With r2SCAN, we obtain for YMg5Pd [Cmcm, no. 63] a single-crystal elastic constant C11 of 68.2 GPa, a single-crystal elastic constant C12 of 45.7 GPa, a single-crystal elastic constant C13 of 50.0 GPa, a single-crystal elastic constant C22 of 85.5 GPa, a single-crystal elastic constant C23 of 32.9 GPa and a single-crystal elastic constant C33 of 64.3 GPa.

With r2SCAN, we obtain for NbSn2 [Fddd, no. 70] a single-crystal elastic constant C11 of 165 GPa, a single-crystal elastic constant C12 of 79.4 GPa, a single-crystal elastic constant C13 of 59.5 GPa, a single-crystal elastic constant C22 of 179 GPa, a single-crystal elastic constant C23 of 65.8 GPa and a single-crystal elastic constant C33 of 184 GPa.

Calculations on Ca2PdGa3 [Cm, no. 8] with r2SCAN yield a single-crystal elastic constant C46 of 10.6 GPa.

Calculations on La3NiC4 [C2/m, no. 12] with r2SCAN yield a single-crystal elastic constant C46 of 10.4 GPa.

With r2SCAN, we obtain for Eu3GaO6 [Cmc21] a single-crystal elastic constant C11 of 218 GPa, a single-crystal elastic constant C12 of 73.8 GPa, a single-crystal elastic constant C13 of 90.0 GPa, a single-crystal elastic constant C22 of 217 GPa, a single-crystal elastic constant C23 of 89.0 GPa and a single-crystal elastic constant C33 of 269 GPa.

With r2SCAN, we obtain for CaYCuSi3 [Fmmm, no. 69] a single-crystal elastic constant C11 of 219 GPa, a single-crystal elastic constant C12 of 34.1 GPa, a single-crystal elastic constant C13 of 61.5 GPa, a single-crystal elastic constant C22 of 132 GPa, a single-crystal elastic constant C23 of 34.1 GPa and a single-crystal elastic constant C33 of 224 GPa.

With r²SCAN+U, we obtain for CrZrO4 [P1, no. 1] a single-crystal elastic constant C24 of 6.6 GPa, a single-crystal elastic constant C25 of -1.9 GPa, a single-crystal elastic constant C26 of 1.2 GPa, a single-crystal elastic constant C34 of 0.6 GPa, a single-crystal elastic constant C35 of 0.3 GPa and a single-crystal elastic constant C36 of -1.7 GPa.

With r2SCAN, we obtain for CaMgPt2Al [I-4m2, no. 119] a single-crystal elastic constant C11 of 121 GPa, a single-crystal elastic constant C12 of 71.5 GPa, a single-crystal elastic constant C13 of 87.0 GPa, a single-crystal elastic constant C33 of 167 GPa, a single-crystal elastic constant C44 of 27.2 GPa and a single-crystal elastic constant C66 of 40.0 GPa.